With r2SCAN, we obtain for one additional N atom incorporated in an amorphous Ru₈₀P₂₀ matrix (single supercell, highest TS on the easiest percolation path, d(Ru) = 1.87, 1.89, 1.93 Å) (remark: a learned potential made the glass) an imaginary vibrational frequency of N in the fixed host (lowest of three modes) of 330 cm⁻¹, a vibrational frequency of N in the fixed host (middle of three modes) of 559 cm⁻¹ and a vibrational frequency of N in the fixed host (highest of three modes) of 815 cm⁻¹.